Calculated properties

| Formula | Space group | System | Method | Result |
|---|---|---|---|---|
| Ti4TaV3Mn2 | Amm2, no. 38 | uniaxially strained by +3% along [100] | HSE03+SOC | D(E) averaged from about 0.2 eV below to about 0.2 eV above E_F 0.919 states/eV per atom |
| TaCu3Zn2 | P4/mmm, no. 123 | - | WC | D(E) averaged from about 0.2 eV below to about 0.2 eV above E_F 0.408 states/eV per atom |
| V4As2CN | P-3m1, no. 164 | in the unit cell of V4Au2CN | r2SCAN+SOC | D(E) averaged from about 0.2 eV below to about 0.2 eV above E_F 1.014 states/eV per atom |
| TiRuNiAl | P4mm, no. 99 | - | WC | D(E) averaged from about 0.2 eV below to about 0.2 eV above E_F 0.384 states/eV per atom; average electron speed at the Fermi level 3.597 10⁵ m/s |
| TiNi2Al3 | P4/mmm, no. 123 | - | PBEsol | D(E) averaged from about 0.2 eV below to about 0.2 eV above E_F 0.558 states/eV per atom; intraband plasma frequency ω_p (isotropic average) 4.345 eV; ħω_p,ab 4.602 eV; Drude plasma energy ħω_p along the c axis 3.780 eV; ρ × λ (directional average) 11.88 10⁻¹⁶ Ω m²; resistivity–mean free path product in the basal plane 9.994 10⁻¹⁶ Ω m² |
| SrZn2GaGe | Imm2, no. 44 | - | HSE06 | D(E) averaged from about 0.2 eV below to about 0.2 eV above E_F 0.170 states/eV per atom |
| Ca2Co2BSi | Immm, no. 71 | - | r2SCAN | D(E) averaged from about 0.2 eV below to about 0.2 eV above E_F 0.473 states/eV per atom |
| La2Ni2I | P-6m2, no. 187 | - | v2-sregTM | D(E) averaged from about 0.2 eV below to about 0.2 eV above E_F 0.967 states/eV per atom |
| SrCa2LaNi | P4/mmm | -1.5% biaxial strain in the (100) plane | HSE06 | D(E) averaged from about 0.2 eV below to about 0.2 eV above E_F 0.542 states/eV per atom; strain energy E_s 3.596 meV/atom; avg. in-plane stress (+ = tension) -1.063 GPa |
| YNb2Ge2 | I4/mmm, no. 139 | - | PBEsol | D(E) averaged from about 0.2 eV below to about 0.2 eV above E_F 0.313 states/eV per atom; C11 147.2 GPa; C12 151.3 GPa; C13 85.81 GPa; C33 268.2 GPa; C44 83.35 GPa |
| RuCoNiAl3 | P4mm, no. 99 | under biaxial strain of +2% in the (110) plane | WC | D(E) averaged from about 0.2 eV below to about 0.2 eV above E_F 0.405 states/eV per atom |
| W4MoN5 | P-6m2, no. 187 | - | WC | D(E) averaged from about 0.2 eV below to about 0.2 eV above E_F 0.547 states/eV per atom |